Computed values

1. Sr<sub>3</sub>Ga<sub>3</sub>Ge<sub>2</sub>SbO<sub>14</sub> in P321: PBEsol+D3(BJ) (remark: doubtful: it includes the strain energy of another functional's geometry) formation enthalpy -2.24 eV/atom